1. Ag9InSn2 in No. 187, -1.2% biaxial strain in the (11-20) plane: DFT (PBE) DOS within ~0.4 eV of E_F 0.320 states/eV per atom, E(ε) − E(0) 0.029 meV per atom, ⟨σ_∥⟩ (tension positive) -0.383 GPa
2. AlB2As3 in No. 164: PBE+D3 DOS within ~0.4 eV of E_F 0.346 states/eV per atom
3. Li4MoFe3P4 in No. 38, -3% biaxial strain in the (100) plane: revPBE DOS within ~0.4 eV of E_F 0.490 states/eV per atom, spin polarization near E_F -30.62 %, maximum site-projected spin moment 1.343 μ_B
4. TiV2NbSi8 in No. 25: LAK DOS within ~0.4 eV of E_F 0.438 states/eV per atom
5. W3Nb3Al2C4 in No. 156, on the lattice of Ti3Nb3Al2C4: DFT (PBEsol) DOS within ~0.4 eV of E_F 0.485 states/eV per atom
6. NbWO4 in No. 14, at 4 GPa: DFT (PBE) DOS within ~0.4 eV of E_F 0.919 states/eV per atom
7. ZrTi3Si8 in C222, +2% uniaxial strain along [100]: DFT (PBE) DOS within ~0.4 eV of E_F 0.349 states/eV per atom
8. CuNiSeTe in No. 25, on the lattice of CuFeSeTe: rev-vdW-DF2 DOS within ~0.4 eV of E_F 0.971 states/eV per atom
9. Mn2PCl in P4mm: vdW-DF-cx (remark: doubtful) DOS within ~0.4 eV of E_F 0.404 states/eV per atom
10. Si5GeP8 in No. 6: DFT (PBEsol) DOS within ~0.4 eV of E_F 0.140 states/eV per atom
11. Pb7Ge3Sn4 in No. 160, at 1.5 GPa: DFT (PBEsol) DOS within ~0.4 eV of E_F 0.223 states/eV per atom
12. Mo3CB2 in No. 38, on the lattice of Ta3CB2: DFT (r2SCAN) DOS within ~0.4 eV of E_F 0.493 states/eV per atom